Calculated properties

We ran HSE06+D3(BJ) on HCl3 (P2_1/m, monoclinic) and found that its calculated minimum direct band gap is 3.603 eV and its median photon energy hν for optical transitions is 11.76 eV.
We ran DFT (LDA) on wolframite-type MgWO4 (biaxially strained by +1% in the (001) plane) and found that its calculated minimum direct band gap is 3.443 eV. When unstrained MgWO4 (wolframite, P2/c) is measured, the band gap is 4.06 eV (direct, optical absorption).
We ran hybrid DFT (HSE06) on CdHg3MgTe5 (R3m, rhombohedral) (pressurized to 3 GPa) and found that its calculated minimum direct band gap is 0.721 eV.
When Zn3SnHg2S6 (P1) (-2.4% uniaxial strain along [100]) is calculated with hybrid DFT (HSE06), the calculated minimum direct band gap is 1.903 eV, the energy difference ΔE with respect to the unstrained lattice is 1.898 meV per atom and the uniaxial stress (+ tensile, − compressive) is -1.044 GPa.
We ran hybrid DFT (HSE06) on CuPN2 (I-42d, tetragonal) (uniaxial [001] strain of -2.4%, laterally clamped) and found that its calculated minimum direct band gap is 3.730 eV, its median photon energy hν for optical transitions is 10.30 eV, its energy difference ΔE with respect to the unstrained lattice is 6.491 meV per atom and its uniaxial stress (+ tensile, − compressive) is -8.592 GPa.
We ran DFT (r2SCAN) on La2O2Te (I4/mmm) and found that its calculated minimum direct band gap is 2.595 eV.
When Pb2Cd2HgSe5 (Cm, monoclinic) is calculated with DFT (PBEsol), the calculated minimum direct band gap is 0.957 eV.
We ran HSE06+D3 on W3Se3S2Te (Cm, monoclinic) (strained +4.5% in shear between [100] and [010]) and found that its calculated minimum direct band gap is 1.834 eV, its median photon energy hν for optical transitions is 5.099 eV, its energy difference ΔE with respect to the unstrained lattice is 11.09 meV per atom and its τ is 3.890 GPa.
When CsRbLi2Br4 (Imm2, orthorhombic) is calculated with DD-PBE0, the calculated minimum direct band gap is 6.946 eV.
We ran DFT (r2SCAN) on Na2LiCoH6 (P-3m1, trigonal) and found that its calculated minimum direct band gap is 2.362 eV.
When BaAl2Hf2O8 (P-3, trigonal) (same cell size and shape as BaAl2Ti2O8) is calculated with hybrid DFT (HSE06), the calculated minimum direct band gap is 6.083 eV and the hole effective mass (harmonic mean over directions) is 3.833 m_0.
We ran hybrid DFT (HSE06) on MgHg2ZnTe4 (I-4, tetragonal) and found that its calculated minimum direct band gap is 1.252 eV and its hole effective mass (harmonic mean over directions) is 0.205 m_0.
When CsBrF6 (R-3m, rhombohedral) (uniaxial [0001] strain of -3%) is calculated with vdW-DF3-opt1, the calculated minimum direct band gap is 4.212 eV.
When ZnIn2SnO6 (R3, rhombohedral) is calculated with DFT (LDA), the calculated minimum direct band gap is 1.315 eV.
When K6H2ClF3 (Cm, monoclinic) is calculated with r2SCAN-L, the calculated minimum direct band gap is 3.906 eV.
When In2Cu2Hf2Se5S (Pm, monoclinic) is calculated with DFT (PBEsol) (remark: doubtful: the gap is so narrow that the bands may be crossed or inverted), the calculated minimum direct band gap is 0.051 eV.
When C2H8ClN5O (P-1, triclinic) (pressurized to 6 GPa) is calculated with DFT (LDA), the calculated minimum direct band gap is 4.239 eV.
When K2CeAg2S4 (C2/m) (-4.5% uniaxial strain along [001], other dimensions held) is calculated with DFT (r2SCAN), the calculated minimum direct band gap is 0.596 eV.
We ran SCAN0 on GaSbSe (Cm) and found that its calculated minimum direct band gap is 2.812 eV.
When TiPtS2Se2 (P-3m1, trigonal) is calculated with hybrid DFT (HSE06), the calculated minimum direct band gap is 0.479 eV.
When Zr2Sn3S2Se8 (P3m1) is calculated with rev-vdW-DF2, the calculated minimum direct band gap is 0.730 eV.
We ran hybrid DFT (HSE06) on sphalerite-type CdSe (biaxially strained by +1.6% in the (110) plane) and found that its calculated minimum direct band gap is 1.357 eV, its hole effective mass (harmonic mean over directions) is 0.274 m_0, its energy difference ΔE with respect to the unstrained lattice is 3.479 meV per atom and its avg. in-plane stress (+ = tension) is 1.279 GPa. Measurements on unstrained CdSe (P63mc) find a hole mass of 0.6 m_e. Measurements on unstrained CdSe (zincblende, F-43m) find a band gap of 1.7 eV (300 K).
When Mg4SnSiO8 (P3m1, trigonal) (uniaxial [1-100] strain of +1%) is calculated with hybrid DFT (HSE06), the calculated minimum direct band gap is 4.779 eV.
When C4H11NO2S (Pmn2_1, orthorhombic) (strained +3.38% in shear between [100] and [001]) is calculated with r2SCAN+D3(BJ)-ATM, the calculated minimum direct band gap is 6.943 eV.